Computed values

At the EAM (force field) level, Au3Cu (P63/mmc) shows an elastic-constant Debye temperature T_D of 130.1 K.
At the optB88-vdW level, Ti2TaC (P63/mmc) shows a volume per atom of 14.3 Å3/atom.